First-principles data

## (101)-oriented alpha-cristobalite SiO2 with 4.9 Q3 Si-OH surface sites per nm², band of the rock of CH3 bonded to C (mixed with the C-C stretch of CH3 bonded to C; the 2nd highest in wavenumber of 3 such; one mode per cell) at the reacting site after the step O-H* + SiMe3(OEt) → O-SiMe2(OEt)* + CH4, cell covering 1.6 square nanometres
PBEsol results
remark: not checked against measurements; the product may have lower forms
infrared intensity I⊥ (per cell, field perpendicular to the surface plane): 0.3 km/mol

## amorphous InGaZnO4 with 6.9 OH per nm², band of the antisymmetric C-H stretch of CH3 bonded to C (4 modes per cell) at the reacting site before the step O-SiH2(NEt2)* + H2O → O-SiH2(OH)* + HNEt2 (earlier: SiH2(NEt2)2 binds at O-H and loses NEt2 as HNEt2), 1.2 nm² cell
PBEsol results
remark: not checked against measurements; one small patch, and a learned potential made the glass
infrared intensity I⊥ (per cell, field perpendicular to the surface plane): 28 km/mol

## β-Si3N4(10-10) with 4.5 NH2/nm² and 4.5 NH/nm², band of the antisymmetric N-H stretch of hydrogen-bonded NH2 bonded to Si (one mode per cell) at the reacting site after the step N-H* + HfCl4 → N-HfCl3* + HCl, cell covering 1.3 square nanometres
PBEsol results
remark: not checked against measurements; the product may have lower forms
infrared intensity I⊥ (per cell, field perpendicular to the surface plane): 6.1 km/mol

## clean Si0.25Ge0.75(001)-2×1, band of the Si-H stretch of SiH bonded to two Ge and Si (one mode per cell) at the reacting site after the step AsH3(g) → AsH2* + H* (at the two atoms of one dimer (bare Si and bare Si)), 2.5 nm² cell
rev-vdW-DF2 results
remark: not checked against measurements; the product may have lower forms
infrared intensity I⊥ (per cell, field perpendicular to the surface plane): 14 km/mol

## (0001)-oriented α-Al2O3 with a hydroxylated surface (15.3 bridging OH sites/nm²), band of the symmetric N-C stretch of CH3 bonded to N (mixed with the bend of OH bonded to two Al; rock of CH3 bonded to N; one mode per cell) at the reacting site before the step O-H* + O-SiMe2(NMe2)* → (O)2SiMe2* + HNMe2 (earlier: SiMe2(NMe2)2 binds at O-H and loses NMe2 as HNMe2), cell covering 1.4 square nanometres
PBEsol results
remark: not checked against measurements; rough, from few k-points
total in-plane IR intensity per cell (both components added): 38 km/mol

## pristine Ru(0001) slab, band of the C-C stretch of CH3 bonded to C (2 modes per cell) at the reacting site after the step ZnEt* → Zn* + Et* (earlier: ZnEt2 dissociates at its bond to Et), cell covering 1.0 square nanometres
r²SCAN+rVV10 results
remark: not checked against measurements; the product may have lower forms
infrared intensity I⊥ (per cell, field perpendicular to the surface plane): 1.4 km/mol

## amorphous HfO2 with 6.7 OH/nm², band of the O-H stretch of OH bonded to Hf (one mode per cell) at the reacting site before the step O-H* + SiMe3(NMe2) → O-SiMe3* + HNMe2, cell covering 1.2 square nanometres
PBEsol results
remark: not checked against measurements; one small patch, and a learned potential made the glass
infrared intensity I⊥ (per cell, field perpendicular to the surface plane): 6.1 km/mol

## pristine Mo(110) slab, band of the symmetric Mo-N stretch of NH2 bonded to two Mo (one mode per cell) at the reacting site before the step NH2* → NH* + H* (earlier: NH2 is adsorbed alone), cell covering 1.1 square nanometres
PBEsol results
remark: not checked against measurements
infrared intensity I⊥ (per cell, field perpendicular to the surface plane): 0.5 km/mol

## hydroxylated bixbyite Y2O3(111), with 3.1 bridging OH per nm², band of the skeletal bend at Y bonded to six O (mixed with the skeletal bend at Si bonded to three C and O; one mode per cell) at the reacting site after the step O-H* + SiMe3(NMe2) → O-SiMe3* + HNMe2, 1.9 nm² cell
rev-vdW-DF2 results
remark: not checked against measurements; the product may have lower forms; less sure, as it couples to atoms that were held
infrared intensity I⊥ (per cell, field perpendicular to the surface plane): 1.5 km/mol

## AlN(10-10) with all Al on-top sites singly occupied by OH and all N on-top sites by H, band of the antisymmetric N-C stretch of CH3 bonded to N (3 modes per cell) at the reacting site after the step O-H* + Hf(NMe2)4 → O-Hf(NMe2)3* + HNMe2, cell covering 0.9 square nanometres
PBEsol results
remark: not checked against measurements; the product may have lower forms; rough, from few k-points
total in-plane IR intensity per cell (both components added): 180 km/mol

## silicon (001) (clean, 2x1 reconstruction), band of the antisymmetric deformation of CH3 bonded to Si (2 modes per cell) at the reacting site after the step SiH3CH3(g) → SiH2CH3* + H* (at the two atoms of one dimer (bare Si and bare Si)), cell covering 2.4 square nanometres
r²SCAN+rVV10 results
remark: not checked against measurements; the product may have lower forms
infrared intensity I⊥ (per cell, field perpendicular to the surface plane): 3.0 km/mol

## bare W(110), band of the C-O stretch of O bonded to C and W (one mode per cell) at the reacting site after the step Mo(CO)6 → Mo(CO)5* + CO*, 1.1 nm² cell
rev-vdW-DF2 results
remark: not checked against measurements; the product may have lower forms
infrared intensity I⊥ (per cell, field perpendicular to the surface plane): 4.0 km/mol

## clean Si0.5Ge0.5(001)-2×1, band of the scissor of SiH2 bonded to two Si (mixed with the antisymmetric deformation of SiH3 bonded to Si; one mode per cell) at the reacting site after the step Si2H6(g) → Si2H5* + H* (at the two atoms of one dimer (bare Si and bare Si)), 2.5 nm² cell
rev-vdW-DF2 results
remark: not checked against measurements; the product may have lower forms
infrared intensity I⊥ (per cell, field perpendicular to the surface plane): 4.4 km/mol

## hydroxylated hexagonal La2O3(0001) surface with 10.0 OH/nm², band of the bend of OH bonded to three La (the highest in wavenumber of 3 such; one mode per cell) at the reacting site after the step O-H* + HfCl4 → O-HfCl3* + HCl, cell covering 1.2 square nanometres
r²SCAN+rVV10 results
remark: not checked against measurements; one of several forms of this termination; the product may have lower forms
infrared intensity I⊥ (per cell, field perpendicular to the surface plane): 0.1 km/mol

## bare Ir(111), band of the bend of IrH bonded to 9 Ir (mixed with the rock of GeH3 bonded to Ir; the higher in wavenumber of 2 such; one mode per cell) at the reacting site after the step GeH4 → GeH3* + H*, 1.0 nm² cell
r²SCAN+rVV10 results
remark: not checked against measurements; the product may have lower forms
infrared intensity I⊥ (per cell, field perpendicular to the surface plane): 0.4 km/mol